crystal, case, method, remark, "electron binding energy of occupied level 8, numbered downward from the highest with degenerate levels taken together [eV]", "electron binding energy of occupied level 9, numbered downward from the highest with degenerate levels taken together [eV]", "electron binding energy of occupied level 10, numbered downward from the highest with degenerate levels taken together [eV]", "electron binding energy of occupied level 11, numbered downward from the highest with degenerate levels taken together [eV]", "electron binding energy of occupied level 12, numbered downward from the highest with degenerate levels taken together [eV]"
gaseous GaF2(NH2), name: amidodifluorogallium, G0W0@ωB97X-D3(BJ)//ωB97X-D3(BJ), not checked against measurements, 17.6, 26.8, 27.9, 28.4, 36.0